Q: What does RPBE give for diffusion of the pair of substitutional F and a vacancy on N sites along the Σ3 (111)[1-10] symmetric tilt grain boundary in rock-salt TiN (remark: not checked against measurements)?
A: The segregation energy of the defect from the TiN lattice interior (negative = trapped at the boundary) is -0.28 eV.